| Formula | Space group | Case | Theory | Remark | Isotropic ²⁹Si hyperfine coupling a [MHz] | Axial ²⁹Si hyperfine coupling b (A∥ = a + 2b) [MHz] |
|---|---|---|---|---|---|---|
| 4H-SiC | P6$_{3}$mc | antisite Si on the C sublattice complexed with a Ti-for-Si substitution, 4H polytype, charge -1, spin 1/2, on the quasi-cubic site of C and the quasi-cubic site of Si, about Cs symmetry, nucleus: Si with 3 C at 1.88 to 1.89 Å and 1 Si at 2.17 Å, 3.82 Å from the atom with the most spin, mean of 2 alike | DD-PBE0 on HSE06 geometries | the isotropic part lacks core polarization | -20.6 | -0.98 |